crystal & space group & system & method & remark & result \\
\hline
TiH2 (titanium hydride) & - & slab model of the (111) surface, about 10 Å thick & MS2 & - & average DOS within approximately ±0.2 eV of the Fermi level 0.594 states/eV per atom \\
trigonal TaNbC (tantalum niobium carbide) & #156 & (11-20)-oriented surface, 7.8 Å film & DFT (PBEsol) & - & average DOS within approximately ±0.2 eV of the Fermi level 0.633 states/eV per atom \\
trigonal HfTi2N3 (hafnium titanium nitride) & #164 & - & DFT (PBE) & - & average DOS within approximately ±0.2 eV of the Fermi level 0.370 states/eV per atom \\
bcc Ta & - & (001)-oriented surface, 4.9 Å film & LDA (VWN) & - & average DOS within approximately ±0.2 eV of the Fermi level 0.764 states/eV per atom \\
orthorhombic PtGe2 (platinum germanide) & #58 & (010)-oriented surface, 12.4 Å film & RPBE & - & average DOS within approximately ±0.2 eV of the Fermi level 0.418 states/eV per atom \\
D022 NbPd3 & #139 & (100)-oriented surface, 7.8 Å film & DFT (PBEsol) & - & average DOS within approximately ±0.2 eV of the Fermi level 0.920 states/eV per atom \\
Hf3TaSe8 & C2/m & sheet, 1 layer & PBE+D3(BJ) & - & average DOS within approximately ±0.2 eV of the Fermi level 0.297 states/eV per atom \\
MnRh & - & (110) film, about 8 Å thick & LDA (VWN) & - & average DOS within approximately ±0.2 eV of the Fermi level 1.116 states/eV per atom; degree of spin polarisation around EF 34.80 %; maximum local spin moment 3.554 μB \\
trigonal intermetallic Co2Pd & #164 & - & DFT (LDA) & - & average DOS within approximately ±0.2 eV of the Fermi level 0.830 states/eV per atom; average electron speed at the Fermi level 3.921 10⁵ m/s; degree of spin polarisation around EF -58.64 %; maximum local spin moment 1.780 μB \\
ZrTiSi4 & Amm2 & (010) surface, 3.6 Å film & revPBE & - & average DOS within approximately ±0.2 eV of the Fermi level 0.966 states/eV per atom \\
Th2Ag & - & (101) film, about 9 Å thick, with Hg for the outermost Ag & DFT (r2SCAN) & - & average DOS within approximately ±0.2 eV of the Fermi level 1.285 states/eV per atom \\
rock-salt NbC & Fm-3m & (001) surface, 6.7 Å film & optB88-vdW & - & average DOS within approximately ±0.2 eV of the Fermi level 0.398 states/eV per atom \\
cubic LaB6 (lanthanum boride) & #221 & - & DFT (r2SCAN) & - & average DOS within approximately ±0.2 eV of the Fermi level 0.123 states/eV per atom \\
L12 CuNi3 & - & - & WC & doubtful & average DOS within approximately ±0.2 eV of the Fermi level 1.211 states/eV per atom; average electron speed at the Fermi level 2.626 10⁵ m/s; degree of spin polarisation around EF -60.09 % \\
monoclinic intermetallic W2Mo & #12 & - & DFT (r2SCAN) & - & average DOS within approximately ±0.2 eV of the Fermi level 0.453 states/eV per atom \\
Mo & - & slab model of the (110) surface, about 9 Å thick, with Ta for the outermost Mo & revPBE & - & average DOS within approximately ±0.2 eV of the Fermi level 0.680 states/eV per atom \\
SrSi2 & I41/amd & (110) surface, 6.1 Å film & vdW-DF-cx & - & average DOS within approximately ±0.2 eV of the Fermi level 0.359 states/eV per atom \\
orthorhombic TiTaSi4 (titanium tantalum silicide) & #51 & (100)-oriented surface, 3.6 Å film & PW91 & - & average DOS within approximately ±0.2 eV of the Fermi level 0.688 states/eV per atom \\
orthorhombic CeSi (cerium silicide) & #62 & (001)-oriented surface, 5.9 Å film & DFT (PBE) & - & average DOS within approximately ±0.2 eV of the Fermi level 3.132 states/eV per atom; degree of spin polarisation around EF 70.23 %; maximum local spin moment 0.985 μB \\
trigonal SnSeTe & #156 & - & DFT (PBEsol) & - & average DOS within approximately ±0.2 eV of the Fermi level 0.507 states/eV per atom; average electron speed at the Fermi level 7.163 10⁵ m/s \\
hexagonal NbSSe & #186 & - & PW91 & - & average DOS within approximately ±0.2 eV of the Fermi level 0.910 states/eV per atom \\
B2 NiAl & - & - & DFT (r2SCAN) & - & average DOS within approximately ±0.2 eV of the Fermi level 0.404 states/eV per atom; average electron speed at the Fermi level 7.476 10⁵ m/s \\
trigonal intermetallic RuIr & #164 & (10-10)-oriented surface, 7.0 Å film & DFT (PBEsol) & - & average DOS within approximately ±0.2 eV of the Fermi level 1.209 states/eV per atom \\
Ag & - & slab model of the (111) surface, about 9 Å thick & DFT (PBE) & - & average DOS within approximately ±0.2 eV of the Fermi level 0.301 states/eV per atom \\
monoclinic MnRhP4 (manganese rhodium phosphide) & #10 & - & DFT (PBEsol) & - & average DOS within approximately ±0.2 eV of the Fermi level 0.307 states/eV per atom; degree of spin polarisation around EF -29.64 %; maximum local spin moment 0.160 μB \\
Pt2Mo-type VNi2 & - & (010)-oriented surface, 7.1 Å film & DFT (PBEsol) & - & average DOS within approximately ±0.2 eV of the Fermi level 1.310 states/eV per atom \\
BaMg2Tl & Fm-3m & (110) surface, 8.1 Å film & DFT (r2SCAN) & doubtful & average DOS within approximately ±0.2 eV of the Fermi level 0.540 states/eV per atom \\
rhombohedral intermetallic PdNi & #166 & - & DFT (PBEsol) & - & average DOS within approximately ±0.2 eV of the Fermi level 1.593 states/eV per atom; average electron speed at the Fermi level 2.916 10⁵ m/s; degree of spin polarisation around EF -76.20 %; maximum local spin moment 0.803 μB \\
tetragonal SnCuO2 (tin copper oxide) & #129 & (100)-oriented surface, 7.7 Å film & revPBE+D3(BJ) & - & average DOS within approximately ±0.2 eV of the Fermi level 0.369 states/eV per atom \\
cubic intermetallic V2WTi & #225 & (110)-oriented surface, 6.5 Å film & WC & - & average DOS within approximately ±0.2 eV of the Fermi level 1.575 states/eV per atom \\
ε-Ti2N & - & - & RPBE & - & average DOS within approximately ±0.2 eV of the Fermi level 0.498 states/eV per atom \\
rhombohedral intermetallic Li4Cu2AgAl & #166 & (11-20)-oriented surface, 10.6 Å film & DFT (PBEsol) & - & average DOS within approximately ±0.2 eV of the Fermi level 0.401 states/eV per atom \\